First-principles data

With ωB97M-V/SMD//B3LYP-D4, we obtain for the aqueous oxidation of the Si-Si bond of SiH2(SiH3)-SiH3 (a cluster model of silicon) by H2O2 with F⁻ (3 further explicit waters, etchant at 1 mol/L, its parts already together, multistep oxidation) (remark: this method missed its lab check) a ΔG‡ component at 25 °C from the electronic energy in vacuum of 8.5 kJ/mol, a continuum solvation contribution to the Gibbs energy of activation at 25 °C of 56.7 kJ/mol, a ΔZPE‡ at 25 °C of -4.9 kJ/mol, a thermal enthalpy term ΔH‡_therm of the Gibbs energy of activation at 25 °C of 2.4 kJ/mol and an entropic barrier −TΔS‡ at 25 °C of 43.2 kJ/mol.

Calculations on the aqueous cleavage of the Sc-O bond of Sc(OH)2(H2O)-OSc(OH)2(H2O) (a cluster model of Sc2O3) by HF2⁻ (3 further explicit waters, etchant at 1 mol/L, a path on which the metal first binds the new group) with ωB97M-V/SMD//B3LYP-D4 (remark: this method missed its lab check; the metal has fewer neighbors than in many solids, so may react far more easily than its film; the metal may hold too few waters; ωB97M-V's barriers on metals are below measured ones; forms with a further bridge, which can be much lower, were left out) yield a ΔG‡ component at 25 °C from the electronic energy in vacuum of 34.6 kJ/mol, a continuum solvation contribution to the Gibbs energy of activation at 25 °C of 14.6 kJ/mol, a ΔZPE‡ at 25 °C of 1.0 kJ/mol, a thermal enthalpy term ΔH‡_therm of the Gibbs energy of activation at 25 °C of -3.9 kJ/mol and an entropic barrier −TΔS‡ at 25 °C of 8.0 kJ/mol.